DFT results

compound & symmetry & functional & result \\
\hline
VCrGaC & No. 164 & DFT-r2SCAN & mean Bader charge (V) 1.21 e; mean Bader charge (Cr) 1.00 e; mean Bader charge (Ga) -0.54 e; mean Bader charge (C) -1.67 e \\
VRhIrPt & No. 47 & DFT-r2SCAN & log moment slope with log volume 3.72; hydrostatic bulk modulus 289 GPa \\
Li$_{2}$CuBr$_{3}$ & No. 44 & DFT-r2SCAN & energy above hull 23 meV/atom; cohesive energy 3.11 eV/atom; density 3.64 g/cm³ \\
C$_{13}$H$_{15}$BrNO$_{5}$Re & No. 2 & r2SCAN+SOC & valence spin splitting 0.00 meV; valence spin splitting coefficient α 0.00 eV Å; conduction spin splitting 0.00 meV; conduction spin splitting coefficient α 0.00 eV Å \\
BaNi$_{3}$V$_{2}$O$_{8}$(OH)$_{2}$ & No. 166 & DFT-HSE06 & calculated band gap 3.83 eV \\
PrCoSb$_{2}$ & No. 129 & DFT-r2SCAN & mean Bader charge (Pr) 1.52 e; mean Bader charge (Co) -0.21 e; mean Bader charge (Sb) -0.65 e \\
Ba2Au4Ge3Si & P-4m2 & DFT-r2SCAN & elastic constant (C11) 120 GPa; elastic constant (C12) 45.7 GPa; elastic constant (C13) 58.8 GPa; elastic constant (C33) 113 GPa; elastic constant (C44) 41.5 GPa; elastic constant (C66) 26.4 GPa \\
Y3Ir2Ga & P4/mmm & DFT-r2SCAN & electrons per atom (filled shells, Y 4d) 2.1; band centre from the Fermi level (filled shells, Y 4d) -2.69 eV; electrons per atom (filled shells, Ir 5d) 8.1; band centre from the Fermi level (filled shells, Ir 5d) -2.57 eV; electrons per atom (filled shells, Ga 4s) 1.2; band centre from the Fermi level (filled shells, Ga 4s) -6.48 eV \\